Computed values

Ta3Ru (space group Pm-3n)
functional: HSE
density of states within about 0.4 eV of the Fermi level: 0.471 states/eV per atom

Ru2RhPt (space group P4mm, tetragonal)
functional: WC
remark: doubtful: it includes the strain energy of another functional's geometry
formation energy: 0.00 eV/atom

Pd5Au (space group P4/mmm, tetragonal)
functional: PBEsol+DMFT
largest lasting moment of a d shell in the paramagnet: 0.154 μB
largest instantaneous moment of a d shell: 0.740 μB
mass enhancement of the quasiparticles: 1.269

Nb3Ru (space group Cmcm), (001) surface, 4.5 Å film
functional: DFT-LDA
density of states within about 0.2 eV of the Fermi level: 1.312 states/eV per atom